Calculations on trigonal Ca$_{3}$Ag$_{2}$Sn$_{2}$As$_{4}$ (space group P-3m1, #164) with rev-vdW-DF2 yield a DOS near E$_{F}$ (about ±0.4 eV) of 0.166 states/eV per atom.
With hybrid DFT (HSE06), we obtain for triclinic Ni$_{12}$AlAgCu$_{2}$ (space group P-1, #2) (+3% isotropic strain within the (010) plane) a DOS near E$_{F}$ (about ±0.4 eV) of 0.275 states/eV per atom, a spin polarization P close to the Fermi level of -17.45 % and a highest spin magnetic moment among all atomic sites of 0.988 μ_B.
With rVV10, we obtain for trigonal InBi$_{4}$Se$_{7}$ (space group P-3m1, #164) (+2% isotropic strain within the (0001) plane) (remark: doubtful: the average over energy may be far from the value at the Fermi level itself, and can even change the other way) a DOS near E$_{F}$ (about ±0.4 eV) of 0.251 states/eV per atom.
With hybrid DFT (HSE06), we obtain for monoclinic ordered NbMo$_{2.5}$W$_{2.5}$ (space group P2/c, #13) (+0.5% isotropic strain within the (001) plane) a DOS near E$_{F}$ (about ±0.4 eV) of 0.372 states/eV per atom, a strain energy E$_{s}$ of 1.442 meV atom⁻¹ and an avg. in-plane stress (+ = tension) of 2.868 GPa.